Computed values

Task: estimate the DFT (LDA) result for tetragonal ordered In₀.₂₅Ga₀.₂₅Al₀.₅N [#111].
Answer: electron effective mass m* 0.23 mₑ

Q: What does DFT-PBEsol give for an isolated sheet of Bi₂Te₂Se (+1.5% biaxial strain in its plane)?
A: The electron effective mass m* is 0.08 mₑ.

Q: What does WC give for orthorhombic calcium dihydride (-0.8% biaxial strain in the (010) plane) (remark: doubtful: the result may have an error that comes from the set-up or the analysis)?
A: The electron effective mass m* is 0.73 mₑ.

Q: What does DFT-PBEsol give for rhombohedral LiAgTa₂O₆ [#146]?
A: The electron effective mass m* is 0.86 mₑ.

Task: estimate the DFT-r2SCAN result for trigonal TiSiC₂ [#156] (remark: doubtful).
Answer: electron effective mass m* 0.96 mₑ

Task: estimate the TPSS result for zinc-blende cadmium(II) sulfide [#216] (+1.5% biaxial strain in the (111) plane).
Answer: electron effective mass m* 0.13 mₑ
In experiments on unstrained CdS (wurtzite, zincblende), the electron mass is 0.21 m_e (300 K).

Q: What does PBE+U give for a sheet of CrOBr?
A: The electron effective mass m* is 1.02 mₑ.

Q: What does GFN1-xTB (tight binding) give for monoclinic Zr₂SnPtS₈ [#12] (+2.4% biaxial strain in the (100) plane)?
A: The electron effective mass m* is 0.57 mₑ.

Q: What does DFT-PBEsol give for orthorhombic Si₂GeO₆ [#21] (-1.6% biaxial strain in the (001) plane)?
A: The electron effective mass m* is 0.54 mₑ.

Task: estimate the DFT-r2SCAN result for monoclinic Cd₃HgZn₂S₆ [#8] (-1.2% uniaxial strain along [100]).
Answer: electron effective mass m* 0.15 mₑ

Task: estimate the DFT-PBE result for cubic calcium zirconium oxide [#221].
Answer: electron effective mass m* 0.53 mₑ

Q: What does rev-vdW-DF2 give for galena (PbS) [Fm-3m] (+2.4% uniaxial strain along [001])?
A: The electron effective mass m* is 0.15 mₑ.
Experimentally, unstrained PbS (Fm-3m) has an electron mass of 0.1 m_e.